hexagonal La2O3 (space group P-3m1), Bi on La's site, charge +1, spin 1/2, about C3v symmetry, nucleus: La with 7 O at 2.35 to 2.71 Å, 2.48 Å from the atom with the most spin, mean of 6 alike; PBEsol on HSE06 geometries (remark: this charge is never the stable one; the isotropic part lacks core polarization); isotropic HFCC for lanthanum-139: -1.17 MHz; anisotropic ¹³⁹La hyperfine coupling constant b (A∥ = a + 2b): 1.21 MHz